Simulation summary

adsorbed NH2 on a bare monoclinic ZrO2 (-111) surface, coverage 0.75 per nm², intact | r²SCAN+rVV10 | shortest bond from adsorbate N to surface Zr: 2.31 Å | shortest hydrogen bond (N-H···O, from the adsorbate's H to the acceptor): 2.16 Å | largest change in N-H bond length on adsorption: -0.008 Å
OH-terminated amorphous SiO2 (4.1 OH nm⁻²), benzenethiol adsorbed, 1.45 nm² cell | r²SCAN+rVV10 (remark: one patch of a glass that a learned potential made; the slab has a lower form) | change in the cell's dipole moment on adsorption (positive if its positive end points outward): -0.05 e Å | zero-point correction to the adsorption energy: 0.04 eV | harmonic entropy of adsorption (250 °C, 1 bar): -178 J/(mol K)
GaAs (gallium arsenide), Pt at the Ga position, net spin 0 μB at charge -1 and 1 μB at charge -2 | DD-r²SCAN (remark: the spin is unsure) | mass-weighted displacement ΔQ between the charge states (-1/-2): 4.99 amu^½ Å | largest displacement of an atom between the charge states (-1/-2): 0.19 Å
*MoBr2 → *MoBr + *Br over Mo(321) | rev-vdW-DF2 (remark: this method missed its lab check) | activation barrier from the adsorbed reactant: 0.07 eV
Cu in Fm-3m, Mo migration by the vacancy mechanism, path: the lowest for long-range travel, on Cu's site, paired with a vacancy of Cu | DFT (r2SCAN) | migration barrier: 0.82 eV
an isolated pair of neutral Si and Y atoms, lowest electronic state found, classical scattering by the repulsive part of the potential, by centre-of-mass energy | scalar-relativistic CCSD(T) (remark: not checked against measurements; less sure, as one determinant describes the pair poorly) | momentum-transfer cross section (at 100 eV): 3.95 Å² | momentum-transfer cross section (at 300 eV): 2.28 Å² | momentum-transfer cross section (at 1000 eV): 1.08 Å² | momentum-transfer cross section (at 3000 eV): 0.506 Å²
Mo3 cluster adsorbed on graphene, lowest heaped or upright form | r²SCAN+rVV10 (remark: the program warned about an electronic state) | shortest Mo-Mo distance within the cluster: 2.15 Å | shortest distance to a surface C atom: 2.29 Å | net Bader charge on the cluster: 0.93 e | net Hirshfeld spin moment on the cluster: 0.6 μB | adhesion energy against the free cluster frozen in this shape (positive if bound): 2.00 eV
a-InGaZnO4 (cooling rate 270 K/ps), Ga atom (bonded to 4 O; 2.78 Å from the defect) at interstitial H (charge -1; as a hydroxyl; nearest metals Ga at 2.2 Å, Ga at 2.3 Å, Ga at 2.6 Å, Zn at 2.7 Å and Ga at 2.8 Å) | DFT (r2SCAN) (remark: not checked against measurements; a learned potential made the glass; metals trap two of the electrons, and in HSE06 such forms are almost never as stable as charge +1; includes a lasting rearrangement of the glass; without the cell's charged background, about 0.2 eV higher per unit of positive charge; with the core hole its sign may differ) | initial-state Ga 1s binding-energy shift (relative to its element's mean in the defect-free film): 0.61 eV | initial-state Ga 1s binding-energy shift (relative to the same atom without the defect): 0.30 eV
initially bare InP(110), after adsorbing 4.1 F per nm², removal of one surface atom as InF3(g), 1.47 nm² cell | r²SCAN+rVV10 (remark: not checked against measurements; a rebuilt layer, which a real surface needn't reach; an upper bound) | removal energy (at the easiest site found, with any ligands taken from the surface): 5.04 eV
isolated slab with 4 metal-atom layers built from bulk non-polar Pbcn HfO2 in the (100) orientation, indexed on a 4.9 × 5.7 × 5.2 Å cell, bare | r²SCAN+rVV10 (remark: not checked against measurements) | surface stress along the cell's 5.20 Å edge (positive if tensile): -3.97 N/m | surface stress perpendicular to the cell's 5.20 Å edge (positive if tensile): -0.76 N/m | magnitude of the shear surface stress along the cell's 5.20 Å edge: 0.00 N/m
a shorted capacitor of tetragonal (P4mm) PbTiO3 (001) between Pt(001) electrodes, 17 cation planes thick, ending in TiO2, fcc Pt strained to fit the film, abrupt single-domain model, with Sn in place of all the outermost cations at its top interface | spin-polarized r²SCAN+rVV10 on geometries relaxed without spin (remark: not checked against measurements) | energy difference between the polarities (polarized up minus down): -1.90 J/m²
gas-phase electron-impact dissociative ionization CF3CH2CH3 + e⁻ → H⁺ + CF3CH2CH2 + 2e⁻, parent molecule: 1,1,1-trifluoropropane | B2GP-PLYP-D3(BJ)//ωB97X-D3(BJ) (remark: this method's mean absolute error is over its lab check's limit) | thermochemical threshold energy at 0 K: 17.84 eV
Zr4NiP (zirconium nickel phosphide) in P4/mcc, r2SCAN structure | r²SCAN+SOC + Boltzmann transport with a constant mean free path (remark: the same calculation in r2SCAN missed its lab check) | apparent carrier density from the size of the mean Hall coefficient at 295 K: 4.33 ×10²² cm⁻³ | Hall mobility at 295 K per nm of mean free path: 0.782 cm²/(V s)
XeF2 adsorbed on 4H-SiC(0001) with monolayer H termination of the top Si atoms, coverage 1.02 per nm², reacted: split into Xe (unbound), HF (with H from the surface, unbound) and F (on Si), 2 Xe-F bonds opened | ωB97M-V//r²SCAN+rVV10 (remark: not checked against measurements; other products may be lower) | reactive adsorption energy from the gas (negative if exothermic): -6.32 eV
BaPt2Cd4 in P42/mnm, r2SCAN structure | r²SCAN+SOC | mean Fermi velocity: 7.58 ×10⁵ m/s
clean Si(100)-p(2×2) with buckled dimers, Cl atom (in ClMoO2; bonded to Mo) of the adsorbed product of the step MoO2Cl2 → MoO2Cl* + Cl*, coverage 0.85 per nm² | r²SCAN on r²SCAN+rVV10 geometries (remark: the product may have lower forms) | Bader charge of Cl (ground state): -0.56 e
gas-phase dissociative electron attachment e⁻ + SnEtCl3 → SnCl3 + C2H5⁻ | ωB97M-V//ωB97X-D3(BJ) (remark: not checked against measurements) | thermochemical threshold energy at 0 K: 3.02 eV
hydroxylated hexagonal La2O3(0001) surface with 10.0 OH/nm², reaction O-H* + ZrCp(NMe2)3 → O-Zr(C5H5)(NMe2)2* + HNMe2 (first ligand exchange), 1.20 nm² cell | r²SCAN+rVV10 | H-N distance at the transition state (a bond that the reaction forms): 1.37 Å | Zr-O distance at the transition state (a bond that the reaction forms): 2.19 Å | O-H distance at the transition state (a bond that the reaction breaks): 1.15 Å | Zr-N distance at the transition state (a bond that the reaction breaks): 2.38 Å | lower bound on the transition state's imaginary frequency: 774 cm-1
bilayer of H-WSTe (S-W-Te from the bottom) on WSe2 midway between AbA BcB and AbA CaC stacking, sites lettered from the bottom, anions in capitals, strained to a common lattice | HSE06-D3(BJ) on r²SCAN+rVV10 geometries (remark: not checked against measurements; sensitive to the layer spacing, which this method didn't relax) | energy relative to AbA BcB stacking: 34.98 meV per unit cell
gaseous NbMe2, name: dimethylniobium | ωB97M-V//ωB97X-D3(BJ) (remark: not checked against measurements; a ground state's spin is unsure) | adiabatic electron affinity: 0.58 eV | anion vertical detachment energy: 0.71 eV
electron-impact ion-pair formation from gas-phase VBr3 giving VBr2⁺ and Br⁻ | B2GP-PLYP-D3(BJ)//ωB97X-D3(BJ) (remark: not checked against measurements; an electronic state is unsure) | thermochemical threshold energy at 0 K: 8.37 eV
H-covered Ge(111) with one adatom bound to each topmost Ge, etch step (*Ge)3GeH + HF(g) → (*Ge)3GeF + H2(g) (HF replacing H), 1.25 nm² cell | HSE06-D3(BJ)//r²SCAN+rVV10 with a ωB97M-V cluster correction (remark: not checked against measurements) | adsorption energy before reaction (negative if bound): -0.11 eV | reaction energy (from the separated reactants to the separated products): -0.31 eV | reaction energy (from the separated reactants to the adsorbed products, before desorption): -0.37 eV | desorption energy of the gaseous product: 0.06 eV
silicon dangling bond with two N neighbors and one O neighbor, near the interface between Si(001) and Si2N2O, 3.4 Å into the amorphous Si2N2O from interface 2, total charge 0, reaction: Si-F + H2O → Si-OH + HF | r²SCAN+rVV10 (remark: one path at one site in one model; the end differs between HSE06 and r2SCAN; not checked against measurements) | reverse barrier: 0.06 eV | reaction energy (final less initial state): 1.41 eV
the gas-phase dissociative ionization e⁻ + AlH(NMe3) → AlH⁺ + NMe3 + 2 e⁻ | B2GP-PLYP-D3(BJ)//ωB97X-D3(BJ) (remark: not checked against measurements) | thermochemical threshold energy at 0 K: 8.83 eV